Calculated properties

With PBEsol, we obtain for the (110) surface of BNbO4 [I41/amd] (4.4 Å film) an IP of 7.72 eV.

Calculations on Cs2Pb2ICl3Br2 [Fmmm] with PBE+D3 yield an E$_{form}$ of -1.61 eV/atom.

With PBEsol, we obtain for a neutral hydrogen interstitial defect in spinel nickel germanate (supercell size: 28 atoms) a largest displacement magnitude among host-lattice atoms of 0.270 Å.

Calculations on Ga substituting for Ni in ilmenite NiTiO3 [R-3] (1 in 8) with r²SCAN+rVV10 yield a net magnetic moment of the simulation cell (spin only) of 13 μB and a largest local spin magnetic moment μ$_{spin}$ of 1.592 μB.